First-principles data

Formula & Space group & Method & Result \\
\hline
Sr2SiTeSe3 & P21/m, monoclinic & DFT (r2SCAN) & me* 0.57 mₑ \\
C2H6Cl5TaTe & Cmc21, orthorhombic & r2SCAN+D3(BJ) & mh* (harmonic average over directions) 1.797 mₑ \\